When an O atom (bonded to 1 In and 3 Zn; 3.70 Å from the defect) at interstitial H (charge +1; as a hydroxyl; nearest metals Ga at 2.3 Å, Zn at 2.4 Å, Zn at 2.6 Å, In at 2.8 Å and In at 2.8 Å) in non-crystalline InGaZnO4 is calculated with DFT (r2SCAN) (remark: not checked against measurements; a learned potential made the glass; includes a lasting rearrangement of the glass; without the cell's charged background, about 0.2 eV higher per unit of positive charge; with the core hole its sign may differ), the initial-state O 1s binding-energy shift (relative to its element's mean in the defect-free film) is 0.08 eV and the initial-state O 1s binding-energy shift (relative to the same atom without the defect) is 0.05 eV.